Calculated properties

compound & space group & system & functional & remark & result \\
\hline
gaseous Nb(NtBu)H2 & - & name: (tert-butylimido)dihydridoniobium & G0W0@ωB97X-D3(BJ)//ωB97X-D3(BJ) & not checked against measurements & vertical ionization energy from occupied level 7 (counted from the HOMO, degenerate levels as one) 12.4 eV; vertical ionization energy from occupied level 8 (counted from the HOMO, degenerate levels as one) 13.1 eV; vertical ionization energy from occupied level 9 (counted from the HOMO, degenerate levels as one) 13.9 eV; vertical ionization energy from occupied level 10 (counted from the HOMO, degenerate levels as one) 15.2 eV; vertical ionization energy from occupied level 11 (counted from the HOMO, degenerate levels as one) 15.4 eV; vertical ionization energy from occupied level 12 (counted from the HOMO, degenerate levels as one) 17.6 eV \\
amorphous In-Ga oxide (In:Ga = 1:2) & - & Ga atom (bonded to 4 O at 1.81 to 1.89 Å), defect-free, quenched sample 6 & HSE06 on r2SCAN geometries & such values missed their lab check; a learned potential made the glass & ⁷¹Ga quadrupole coupling constant (C_Q) 21.0 MHz \\
4H-SiC & - & Ru at an interstitial site, N↑ − N↓ equivalent to 0 μB at q = +2 and 1 μB at q = +1 & DD-r2SCAN & such values missed their lab check & structural relaxation energy of the q = +2 state from the atomic positions of the q = +1 state 0.45 eV; Huang–Rhys factor in charge state +2, starting from the geometry of charge state +1 7.4; effective mode energy in charge state +2, one-dimensional +2/+1 configuration coordinate 54 meV; structural relaxation energy of the q = +1 state from the atomic positions of the q = +2 state 0.31 eV; Huang–Rhys factor in charge state +1, starting from the geometry of charge state +2 5.8; effective mode energy in charge state +1, one-dimensional +2/+1 configuration coordinate 44 meV \\
hydroxylated anatase TiO2(001), with 4.7 terminal OH per nm² & - & O atom (in C4H11O3Ti; bonded to C and Ti, and to Ti of the surface) of the adsorbed product of the step O-Ti(OEt)3* + H2O → O-Ti(OH)(OEt)2* + EtOH (earlier: Ti(OEt)4 monomer binds at O-H and loses OEt as EtOH), coverage 0.78 per nm² & r2SCAN+rVV10 & the real surface's full reconstruction is left out; the product may have lower forms & O–C bond length 1.45 Å; O–Ti bond length 1.98 Å; adsorbate–surface O–Ti bond length 2.00 Å; height above the topmost non-hydrogen atom of the adsorbate-free surface 0.4 Å \\
product complex of the gas-phase protolysis NiCp(NO) + HI → NiI(NO) + CpH & - & singlet state & PW6B95-D3(BJ)//ωB97X-D3(BJ) & not checked against measurements; spin-contaminated & enthalpy relative to the separated reactants at 298 K -26.5 kJ mol⁻¹ \\
layered hexagonal (held flat) AlN with Ca on 16.7% of the cation sites and Sn on 16.7% of the cation sites & - & stress-free, one quasi-random Al32Ca8Sn8N48 cell & r2SCAN+rVV10 & - & effective coordination number of aluminum 4.2; average bond length of Al 1.966 Å; effective coordination number of calcium 4.8; average bond length of Ca 2.265 Å; effective coordination number of tin 4.6; average bond length of Sn 2.104 Å \\
α-Al2O3 & - & pair made of a vacant O site and a Hf atom occupying an Al lattice site, most stable geometry for each charge state & hybrid DFT (HSE06) & the spin is unsure; not checked against measurements & ΔV_rel (q = -1, E_F = E_V) 9.9 Å³; relaxation volume at charge -1, Fermi level at the bottom of the conduction band 1.7 Å³ \\
gas-phase reaction AlH(CH3)2 + CH3CH2OH → AlH(CH3CH2O)(CH3) + CH4 & - & - & transition-state theory with Eckart tunneling on ωB97M-V//ωB97X-D3(BJ) & this method missed its lab check on rates; overstated, as the saddle lies below the reactants & log10 of the high-pressure-limit rate constant (cm³ molecule⁻¹ s⁻¹) at 100 °C -12.4; log10 of the high-pressure-limit rate constant (cm³ molecule⁻¹ s⁻¹) at 200 °C -12.9; log10 of the high-pressure-limit rate constant (cm³ molecule⁻¹ s⁻¹) at 300 °C -13.2; log10 of the high-pressure-limit rate constant (cm³ molecule⁻¹ s⁻¹) at 400 °C -13.4 \\
an extra Ir atom in amorphous TiO2 & - & Fermi level at mid-gap & DD-PBE0 on r2SCAN geometries & not checked against measurements; a learned potential made the glass & thermodynamically stable charge state 3 e \\
step SiH4* + Br* → SiH3* + HBr* on Si-terminated Mo3Si(110) at a pre-existing Br coverage of 7.4 per nm² & - & slab cell with a surface area of 1.35 nm² & harmonic transition-state theory on optB88-vdW//rev-vdW-DF2 & the same calculation in rev-vdW-DF2 missed its lab check on clean surfaces' barriers; the barrier may be too high, as the path starts above the reactants' lowest state; the layer rearranges into a higher form than its reference, and a lower one may exist; only an estimate, as no saddle converged & log10 of the site-normalized forward rate constant in s⁻¹ at unit coverages, 200 °C -26.4; log10 of the site-normalized forward rate constant in s⁻¹ at unit coverages, 300 °C -20.0; log10 of the site-normalized forward rate constant in s⁻¹ at unit coverages, 400 °C -15.4 \\
amorphous InGaO_x (In/Ga = 2/1) & - & Ga atom (bonded to 5 O; 2.40 Å from the defect) at interstitial H (charge -1; as a hydroxyl; nearest metals Ga at 2.4 Å, In at 2.5 Å, In at 2.7 Å, In at 2.9 Å and In at 3.0 Å) & DFT (r2SCAN) & not checked against measurements; a learned potential made the glass; the structure isn't a minimum in HSE06; it may ionize in a larger cell; metals trap two of the electrons, and in HSE06 such forms are almost never as stable as charge +1; without the cell's charged background, about 0.2 eV higher per unit of positive charge; with the core hole its sign may differ & initial-state ΔBE(Ga 1s) vs. the Ga mean in the defect-free film 0.12 eV; initial-state ΔBE(Ga 1s) vs. the same atom without the defect 0.24 eV \\
AlN & - & pair made of a Zr atom occupying an Al lattice site and a B atom occupying an Al lattice site, charge 0, spin 1/2, about C1 symmetry, nucleus: N with 4 Al at 1.90 to 1.92 Å, 3.5 Å from the atom with the most spin & PBEsol on HSE06 geometries & - & ¹⁴N Fermi contact hyperfine constant 9.31 MHz; nitrogen-14 anisotropic hyperfine parameter (A∥ − a)/2 0.49 MHz; C_Q(¹⁴N) 0.40 MHz; spin density integrated over the atom's Voronoi cell 0.025 electrons \\
H-saturated Ge(100)-2×1 (two H per dimer, one on each Ge) & - & band of the antisymmetric deformation of CH3 bonded to C (2 modes per cell) at the reacting site after the step Ge-H* + Hf(NEtMe)4 → Ge-NEtMe* + HfH(NEtMe)3, 1.3 nm² per periodic cell & r2SCAN+rVV10 & the product may have lower forms & intensity-weighted average harmonic wavenumber 1487 cm-1; harmonic wavenumber with deuterium substituted for hydrogen 1082 cm-1 \\
hydroxylated wurtzite ZnO(0001), with 5.6 bridging OH per nm² & - & I atom (in I3Sn; bonded to Sn) of the adsorbed product of the step O-H* + SnI4 → O-SnI3* + HI, coverage 0.92 per nm² & r2SCAN+rVV10 & the slab has an unscreened polarization field; the product may have lower forms & I–Sn bond length 2.69 Å; height above the topmost non-hydrogen atom of the adsorbate-free surface 4.3 Å \\
Si0.5Ge0.5(100), with OH on each dimer's Si and H on its Ge, on alternate sides of the row & - & band of the symmetric Hf-Cl stretch of Cl bonded to Hf (one mode per cell) at the reacting site after the step O-H* + HfCl4 → O-HfCl3* + HCl, 1.2 nm² cell & DFT (PBEsol) & not checked against measurements; one random arrangement of the alloy; the product may have lower forms & surface-normal component of the infrared intensity per cell 2.0 km/mol \\
orthorhombic ZrO2 & Pca2_1 & polar orthorhombic, shortest axis b and longest a, tensile loading along [010] with the other five stress components relaxed & DFT (r2SCAN) & this method missed its lab check & ideal tensile strength σ_ideal at the first Cauchy stress maximum 37.6 GPa; ideal strength normalized by Young's modulus 0.120 \\
aqueous cleavage of the Ge-O bond of Ge(GeH3)2(OH)-OGeH3 (a cluster model of germanium's native oxide) by water & - & model with 3 extra explicit waters, reacting directly in pure water without forming an adduct & ωB97M-V/SMD//B3LYP-D4 & this method missed its lab check; the change with temperature is unreliable & ΔG‡ at 80 °C (maximum rise in G from the reactants or any prior minimum) 105.3 kJ mol⁻¹; log10(k_Eyring/s⁻¹) per bond at 80 °C in pure water -2.7; ΔG‡ at 160 °C (maximum rise in G from the reactants or any prior minimum) 120.9 kJ mol⁻¹; log10(k_Eyring/s⁻¹) per bond at 160 °C in pure water -1.6 \\
orthorhombic Hf0.5Zr0.5O2(100) on amorphous SiO2 & - & Hf atom (bonded to 6 O at 2.02 to 2.16 Å; 2.3 Å from the defect's centre; 6.5 Å into the orthorhombic Hf0.5Zr0.5O2 from the interface) at an O vacancy (charge +2; 5.9 Å into the orthorhombic Hf0.5Zr0.5O2 from the interface) in a stack & r2SCAN ΔSCF on HSE06 geometries & atoms' shifts narrowly missed their lab check; one small model of the interface; the alloy is an ordered stand-in; the frozen core made Hf's shifts 21% too large in test molecules & Hf 4f CLS vs. the same atom with the defect absent 0.28 eV \\
clean CoSi2(111) surface with Si–Co–Si trilayer termination & - & surface Co atom (bonded to 7 Si, and to N of the adsorbate; 0.4 Å below the adsorbate-free surface's top heavy atom) beside intact adsorbed benzotriazole, at a coverage of 0.91/nm² & r2SCAN ΔSCF on r2SCAN+rVV10 geometries & its lab check passed, but had no case like this & ΔBE(Co 2p3/2) vs. the substrate peak 0.06 eV; Co 2p3/2 XPS shift due to initial-state effects, measured from the substrate's own peak 0.27 eV; screening component of the substrate-referenced cobalt 2p3/2 binding-energy shift -0.21 eV \\
a 5-layer stack of BN in Ab Ca Ab Bc Cb stacking & - & sites lettered from the bottom, anions in capitals & optB86b-vdW & not checked against measurements; this method probably binds layers somewhat too strongly & per-interface interlayer cohesive energy 25.49 meV Å⁻² \\
AlP (F-43m) with a substitutional cadmium concentration of 1.5×10²¹ cm⁻³ (6.25% of the aluminum sublattice) & - & regularly spaced neutral dopants, constrained to the pristine r2SCAN cell, no SO coupling & HSE06 on r2SCAN geometries & not checked against measurements & Bloch spectral weight of the unfolded band at the Fermi level E_F 59 %; fraction of the band's weight on cadmium at the Fermi surface 8.0 %; wavefunction weight of the undoped band on the replaced atom at k_F 1.1 % \\
interstitial C at the coincidence interface of C54 TiSi2(001) with Si-terminated 3C-SiC(111) & - & one solute atom per 0.59 nm², matched at 3:7 surface cells, rotated by 10.7°, SiC strained by 1.6% and 1%, with a the shortest axis and c the longest & RPBE & the same calculation in r2SCAN missed its lab check; an idealized interface, with no sites tried inside the SiC; on the faces it's nearly two separate defects & Δ(2γ_int) per solute atom in the Rice-Wang model, solute on the TiSi2 fracture surface (negative = embrittling) -0.33 eV \\
ordered Hf0.5Zr0.5O2 & Pc & pair made of a Ti atom occupying a Hf lattice site and a Sc atom occupying a Hf lattice site, polar orthorhombic, layer-by-layer Hf/Zr ordering on (001), defect charge -1 & DFT (r2SCAN) & - & q_Bader(O) for one atom 0.9 Å from the defect center -1.22 e; q_Bader(O) for one atom 2.1 Å from the defect center -1.31 e; q_Bader(O) for one atom 2.4 Å from the defect center -1.32 e; q_Bader(O) for one atom 2.5 Å from the defect center -1.28 e; q_Bader(O) for one atom 2.6 Å from the defect center -1.31 e; q_Bader(O) for one atom 2.8 Å from the defect center -1.31 e \\
MgO & - & pair made of a vacant Mg site and a F atom occupying an O lattice site, charge +1, spin 1, about Cs symmetry, nucleus: F with 5 Mg at 2.08 to 2.20 Å, part of the defect, 4.32 Å from the atom with the most spin & PBEsol on HSE06 geometries & HSE06, which gave the structure, may spread the hole too far & spin density integrated over the atom's Voronoi cell 0.000 electrons \\